DFT results

TASK gives O interstitial near the amorphous HfO2/amorphous In2O3 interface (in amorphous In2O3, 1.4 Å away from interface 1, relaxed coordination 2 × In + 1 × O in charge state +2 and 4 × In in charge state -2) (remark: one site in one model; a metastable level in HSE06; the glass itself may hold the carrier; not converged with the cell's size; the same calculation in HSE06 missed its lab check) a (0/-1) charge transition level above the a-In2O3 VBM of 1.32 eV and a (-1/-2) charge transition level above the a-In2O3 VBM of 0.43 eV.